DFT results

Q: What does PET-OMAD-S (machine-learned potential) give for the Pd-Au-In compound Pd₅AuIn₂ (I4/mmm, no. 139)?
A: The lowest optical phonon at the zone centre (negative if imaginary) is 61.78 cm⁻¹.

Task: estimate the DFT-HSE06 result for Cu₂NiSiO₄ (P2/m, no. 10) (+0.8% [001] uniaxial strain).
Answer: lowest optical phonon at the zone centre (negative if imaginary) 108.4 cm⁻¹

Q: What does DFT-HSE06 give for the Hf-Al compound HfAl₅ (Cmmm, no. 65)?
A: The lowest optical phonon at the zone centre (negative if imaginary) is 148.0 cm⁻¹.

Task: estimate the PET-MAD-S 1.6 (machine-learned potential) result for SnZn4Se5 (I-4m2).
Answer: lowest optical phonon at the zone centre (negative if imaginary) -34.85 cm⁻¹

Task: estimate the DFT-HSE06 result for the Sc-Cu compound ScCu₅ (F4̄3m, no. 216).
Answer: lowest optical phonon at the zone centre (negative if imaginary) 84.70 cm⁻¹

Task: estimate the DFT-PBEsol result for ScAg2Al3 (P6/mmm) (on the lattice of ScCu2Al3).
Answer: lowest optical phonon at the zone centre (negative if imaginary) -97.55 cm⁻¹

Task: estimate the rVV10 result for InGa3Te3Se (P3m1).
Answer: lowest optical phonon at the zone centre (negative if imaginary) 16.52 cm⁻¹

Task: estimate the DFT (LDA) result for PbSbNO2 (Ima2).
Answer: lowest optical phonon at the zone centre (negative if imaginary) -111.5 cm⁻¹